Simulation summary

compound  symmetry  case  method  relative energy vs. the P3m1 ordering with 40% heteroatomic pairs [meV atom⁻¹]
ZrMoSi₂C₄  P3m1  P3m1 order with 30% unlike pairs  DFT-r2SCAN  -46.95
NbMoSi₂C₄  P3m1  P3m1 order with 30% unlike pairs  DFT-r2SCAN  -58.89